According to DFT-r2SCAN, ScHf$_6$N$_8$ in Fm$\bar{3}$m, cubic has a shear elastic modulus of 186 GPa and a modulus of elasticity of 449 GPa.

At the DFT-r2SCAN level, CuGeAsTe in Pmn2$_1$, orthorhombic shows a shear elastic modulus of 30 GPa and a modulus of elasticity of 79 GPa.

According to r²SCAN+U+rVV10, Zn$_2$V$_4$O$_9$ in P$\bar{1}$, triclinic has a shear elastic modulus of 81 GPa and a modulus of elasticity of 216 GPa.

According to r²SCAN+rVV10, BaCuScSe3 in Cmcm has a shear elastic modulus of 34 GPa and a modulus of elasticity of 86 GPa.

At the DFT-r2SCAN level, full-Heusler Ru$_2$TiGe shows a shear elastic modulus of 133 GPa and a modulus of elasticity of 339 GPa.

At the r²SCAN+U level, GeVO(PO$_4$) in P$\bar{1}$, triclinic shows a shear elastic modulus of 46 GPa and a modulus of elasticity of 101 GPa.

According to DFT-r2SCAN, ZrGa in I41/amd has a shear elastic modulus of 83 GPa and a modulus of elasticity of 202 GPa.

At the r²SCAN+rVV10 level, Ag$_2$HgGeSe$_2$S$_2$ in P1, triclinic shows a shear elastic modulus of 14 GPa and a modulus of elasticity of 39 GPa.

At the DFT-r2SCAN level, Li$_3$Ag in Fm$\bar{3}$m, cubic shows a shear elastic modulus of 6 GPa and a modulus of elasticity of 18 GPa.

According to r²SCAN+rVV10, La$_3$Sb$_2$S in Fddd, orthorhombic has a shear elastic modulus of 36 GPa and a modulus of elasticity of 92 GPa.

At the DFT-r2SCAN level, MnRuSb$_6$ in C2/m, monoclinic shows a shear elastic modulus of 48 GPa and a modulus of elasticity of 118 GPa.

According to DFT-r2SCAN, Sr$_2$Rh$_3$Sn in R$\bar{3}$m, rhombohedral has a shear elastic modulus of 43 GPa and a modulus of elasticity of 112 GPa.

According to DFT-r2SCAN, double perovskite LiLa$_2$RuO$_6$ has a shear elastic modulus of 59 GPa and a modulus of elasticity of 150 GPa.

According to DFT-r2SCAN, Ca$_4$MgO$_5$ in I4, tetragonal has a shear elastic modulus of 82 GPa and a modulus of elasticity of 199 GPa.

At the r²SCAN+rVV10 level, MgAs$_2$ in C2/m, monoclinic shows a shear elastic modulus of 11 GPa and a modulus of elasticity of 30 GPa.

At the r²SCAN+rVV10 level, 1T-palladium ditelluride shows a shear elastic modulus of 27 GPa and a modulus of elasticity of 71 GPa.

According to DFT-r2SCAN, Zn$_2$TeS in I$\bar{4}$2d, tetragonal has a shear elastic modulus of 30 GPa and a modulus of elasticity of 78 GPa.

At the DFT-r2SCAN level, Lu$_3$Co$_2$Cd in P4/mmm, tetragonal shows a shear elastic modulus of 50 GPa and a modulus of elasticity of 124 GPa.

According to DFT-r2SCAN, Y$_4$As$_3$ in R$\bar{3}$m, rhombohedral has a shear elastic modulus of 35 GPa and a modulus of elasticity of 89 GPa.

According to r²SCAN+rVV10, La5RhBi2 in Pnma has a shear elastic modulus of 22 GPa and a modulus of elasticity of 58 GPa.

According to DFT-r2SCAN, Sr$_3$Au$_8$Sn$_3$ in Pnnm, orthorhombic has a shear elastic modulus of 23 GPa and a modulus of elasticity of 61 GPa.

According to r²SCAN+D4, anti-CdCl2-type yttrium hypocarbide has a shear elastic modulus of 33 GPa and a modulus of elasticity of 86 GPa.

At the DFT-r2SCAN level, Pt3Bi2Se2 in I213 shows a shear elastic modulus of 14 GPa and a modulus of elasticity of 41 GPa.

At the DFT-r2SCAN level, Zr$_3$GeN in Cmcm, orthorhombic shows a shear elastic modulus of 98 GPa and a modulus of elasticity of 245 GPa.